Calculations on Al on the Si site at the (114)[1-10] symmetric tilt grain boundary in C11b WSi2 (on a Si site at a distance of 1.7 Å from the grain boundary plane, 1 solute atom per 0.82 nm² of boundary) with r2SCAN (remark: not checked against measurements) yield an E_seg relative to a substitutional site in bulk WSi2 (negative if bound) of 0.09 eV.